First-principles data

* amorphous SiO2 with 4.1 Si-CH3 groups/nm², reaction MoCl5 → MoCl4* + Cl* (opening one of the surface's Si-O bonds), 1.45 nm² supercell: rev-vdW-DF2//r2SCAN+rVV10 (remark: not checked against measurements; may include the release of crowding strain; one patch of a glass that a learned potential made; the slab may have a lower form) reaction energy (from the separated reactants to the adsorbed products) 1.23 eV
* clean (110) surface of molybdenum, reaction MoO2Cl2 → MoO2Cl* + Cl* at a full inhibitor layer of phenol (bound by phenol → C6H5O* + ½ H2; 2.6 per nm²), 1.54 nm² supercell: optB88-vdW//r2SCAN+rVV10 (remark: not checked against measurements) reaction energy (from the separated reactants to the adsorbed products) -0.19 eV
* the reaction H2* + Cl* → HCl* + H* on Ru(0001): RPBE//rev-vdW-DF2 (remark: not checked against measurements) reaction energy (each species adsorbed separately) 1.13 eV
* a-HfO2 slab with 6.7 surface OH per nm², reaction SiMe2(NMe2)2 → SiMe2(NMe2)* + NMe2* (SiMe2(NMe2)2 = bis(dimethylamino)dimethylsilane), 1.19 nm² supercell: ωB97M-V//r2SCAN+rVV10 (remark: not checked against measurements; one patch of a glass that a learned potential made; other bonds change too) reaction energy (from the separated reactants to the adsorbed products, with the surface annealed) -0.84 eV